{"formula": "polar orthorhombic (Pca21) Hf0.5Zr0.5O2 with Gd on 12.5% of the cation sites and Nb on 12.5% of the cation sites", "case": "stress-free, one quasi-random Hf12Zr12Gd4Nb4O64 cell, single domain, axis 1 the long one and 3 along the polarization as counted from fluorite", "xc": "DFT-HSE06", "remark": "not checked against measurements; uncertain, as one strain is very soft", "piezoelectric constant d33 [pm/V]": -4.3, "piezoelectric constant d31 [pm/V]": -19.1, "piezoelectric constant d32 [pm/V]": -2.8, "piezoelectric constant d15 [pm/V]": -9.8, "piezoelectric constant d24 [pm/V]": 8.7}
{"formula": "wurtzite Al0.83Sc0.17N with 12.5% Gd on the cation sublattice", "case": "zero stress, single Al34Sc8Gd6N48 SQS, monodomain state", "xc": "DFT-PBEsol", "remark": "the same calculation in r2SCAN+rVV10 missed its lab check", "piezoelectric constant d33 [pm/V]": 19.3, "piezoelectric constant d31 [pm/V]": -7.6, "piezoelectric constant d15 [pm/V]": -3.8, "piezoelectric constant d33,f of a clamped film (along c) [pm/V]": 10.68}
{"formula": "HfO2:(In,Ta) in the polar Pca2₁ phase, on 3.12% and 3.12% of cation sites respectively", "case": "σ = 0, Hf30InTaO64 SQS (one configuration), monodomain, direction 1 = longest axis, direction 3 = +P defined from the fluorite structure", "xc": "DFT (LDA)", "remark": "not checked against measurements", "piezoelectric constant d33 [pm/V]": -2.5, "piezoelectric constant d31 [pm/V]": -1.8, "piezoelectric constant d32 [pm/V]": -1.7, "piezoelectric constant d15 [pm/V]": -1.7, "piezoelectric constant d24 [pm/V]": 7.4, "piezoelectric constant d33,f of a clamped film (along c) [pm/V]": -3.68}
{"formula": "wurtzite AlN with 4.17% In and 4.17% Lu on the cation sublattice", "case": "zero stress, single Al44In2Lu2N48 SQS, monodomain state", "xc": "DFT-HSE06", "remark": "the same calculation in r2SCAN+rVV10 missed its lab check", "piezoelectric constant d33 [pm/V]": 6.2, "piezoelectric constant d31 [pm/V]": -2.6, "piezoelectric constant d15 [pm/V]": -2.9, "piezoelectric constant d33,f of a clamped film (along c) [pm/V]": 4.54}
{"formula": "Pca2₁ Hf0.5Zr0.5O2", "case": "σ = 0, Hf16Zr16O64 SQS (one configuration), monodomain, direction 1 = longest axis, direction 3 = +P defined from the fluorite structure", "xc": "r2SCAN+rVV10", "remark": "not checked against measurements", "piezoelectric constant d33 [pm/V]": -2.4, "piezoelectric constant d31 [pm/V]": -2.4, "piezoelectric constant d32 [pm/V]": -2.4, "piezoelectric constant d15 [pm/V]": -2.5, "piezoelectric constant d24 [pm/V]": 7.3, "piezoelectric constant d33,f of a clamped film (along c) [pm/V]": -3.88}
{"formula": "wurtzite Ga0.75Sc0.25N with 33.3% Al on the cation sublattice", "case": "zero stress, single Ga20Al16Sc12N48 SQS, monodomain state", "xc": "DFT (LDA)", "remark": "the same calculation in r2SCAN+rVV10 missed its lab check", "piezoelectric constant d33 [pm/V]": 12.5, "piezoelectric constant d31 [pm/V]": -4.9, "piezoelectric constant d15 [pm/V]": -3.5, "piezoelectric constant d33,f of a clamped film (along c) [pm/V]": 7.65}
{"formula": "wurtzite Al0.67Sc0.33N with 16.7% La on the cation sublattice", "case": "zero stress, single Al24Sc16La8N48 SQS, monodomain state", "xc": "DFT-r2SCAN", "remark": "the same calculation in r2SCAN+rVV10 missed its lab check", "piezoelectric constant d33 [pm/V]": 20.6, "piezoelectric constant d31 [pm/V]": -9.2, "piezoelectric constant d15 [pm/V]": -6.8, "piezoelectric constant d33,f of a clamped film (along c) [pm/V]": 10.11}
{"formula": "polar orthorhombic Hf0.5Zr0.5O2 with both Ge substitution (6.25% of cation sites) and uncompensated O-site vacancies (1.56% of O sites)", "case": "σ = 0, Hf15Zr15Ge2O63 SQS (one configuration), monodomain, direction 1 = longest axis, direction 3 = +P defined from the fluorite structure", "xc": "DFT-r2SCAN", "remark": "not checked against measurements", "piezoelectric constant d33 [pm/V]": -2.3, "piezoelectric constant d31 [pm/V]": -4.5, "piezoelectric constant d32 [pm/V]": -2.1, "piezoelectric constant d15 [pm/V]": -6.9, "piezoelectric constant d24 [pm/V]": 9.7, "piezoelectric constant d33,f of a clamped film (along c) [pm/V]": -4.09}
{"formula": "wurtzite AlN with Li on 4.17% of the cation sites and Hf on 8.33% of the cation sites", "case": "stress-free, one quasi-random Al42Hf4Li2N48 cell, single domain", "xc": "DFT-r2SCAN", "remark": "the same calculation in r2SCAN+rVV10 missed its lab check", "piezoelectric constant d33 [pm/V]": 7.9, "piezoelectric constant d31 [pm/V]": -3.1, "piezoelectric constant d15 [pm/V]": -2.6, "piezoelectric constant d33,f of a clamped film (along c) [pm/V]": 5.64}
{"formula": "wurtzite Al0.67Sc0.33N with P on 4.17% of the anion sites", "case": "stress-free, one quasi-random Al32Sc16P2N46 cell, single domain", "xc": "DFT (LDA)", "remark": "the same calculation in r2SCAN+rVV10 missed its lab check", "piezoelectric constant d33 [pm/V]": 18.7, "piezoelectric constant d31 [pm/V]": -6.8, "piezoelectric constant d15 [pm/V]": -3.0, "piezoelectric constant d33,f of a clamped film (along c) [pm/V]": 10.85}
{"formula": "wurtzite AlN with 12.5% Be and 12.5% Si on the cation sublattice", "case": "zero stress, single Al36Be6Si6N48 SQS, monodomain state", "xc": "DFT (LDA)", "remark": "the same calculation in r2SCAN+rVV10 missed its lab check", "piezoelectric constant d33 [pm/V]": 5.4, "piezoelectric constant d31 [pm/V]": -2.2, "piezoelectric constant d15 [pm/V]": -2.7, "piezoelectric constant d33,f of a clamped film (along c) [pm/V]": 4.04}
{"formula": "wurtzite GaN with 6.25% B on the cation sublattice", "case": "zero stress, single Ga45B3N48 SQS, monodomain state", "xc": "DFT-PBEsol", "remark": "the same calculation in r2SCAN+rVV10 missed its lab check", "piezoelectric constant d33 [pm/V]": 2.3, "piezoelectric constant d31 [pm/V]": -1.3, "piezoelectric constant d15 [pm/V]": -2.7, "piezoelectric constant d33,f of a clamped film (along c) [pm/V]": 1.71}
{"formula": "wurtzite GaN with 16.7% Er on the cation sublattice", "case": "zero stress, single Ga40Er8N48 SQS, monodomain state", "xc": "DFT (LDA)", "remark": "the same calculation in r2SCAN+rVV10 missed its lab check", "piezoelectric constant d33 [pm/V]": 7.3, "piezoelectric constant d31 [pm/V]": -3.3, "piezoelectric constant d15 [pm/V]": -4.3, "piezoelectric constant d33,f of a clamped film (along c) [pm/V]": 4.61}
{"formula": "wurtzite Al0.67Sc0.33N with Be on 2.08% of the cation sites and O on 2.08% of the anion sites", "case": "stress-free, one quasi-random Al31Sc16BeN47O cell, single domain", "xc": "DFT (LDA)", "remark": "the same calculation in r2SCAN+rVV10 missed its lab check", "piezoelectric constant d33 [pm/V]": 33.7, "piezoelectric constant d31 [pm/V]": -11.7, "piezoelectric constant d15 [pm/V]": -2.3, "piezoelectric constant d33,f of a clamped film (along c) [pm/V]": 16.40}
{"formula": "polar orthorhombic (Pca21) ZrO2 with Ba on 6.25% of the cation sites and compensating vacancies on 3.12% of the O sites", "case": "σ = 0, Zr30Ba2O62 SQS (one configuration), monodomain, direction 1 = longest axis, direction 3 = +P defined from the fluorite structure", "xc": "r2SCAN+rVV10", "remark": "not checked against measurements", "piezoelectric constant d33 [pm/V]": -3.1, "piezoelectric constant d31 [pm/V]": -1.8, "piezoelectric constant d32 [pm/V]": -5.9, "piezoelectric constant d15 [pm/V]": -4.5, "piezoelectric constant d24 [pm/V]": 6.1, "piezoelectric constant d33,f of a clamped film (along c) [pm/V]": -5.47}
{"formula": "La–Ge co-doped polar o-phase Hf0.5Zr0.5O2 (Pca2_1) with La on 6.25% and Ge on 3.12% of cation sites, compensated by vacancies on 1.56% of O sites", "case": "σ = 0, Zr15Hf14La2GeO63 SQS (one configuration), monodomain, direction 1 = longest axis, direction 3 = +P defined from the fluorite structure", "xc": "DFT (LDA)", "remark": "not checked against measurements", "piezoelectric constant d33 [pm/V]": -3.0, "piezoelectric constant d31 [pm/V]": 0.4, "piezoelectric constant d32 [pm/V]": -2.2, "piezoelectric constant d15 [pm/V]": 0.4, "piezoelectric constant d24 [pm/V]": 11.4, "piezoelectric constant d33,f of a clamped film (along c) [pm/V]": -3.65}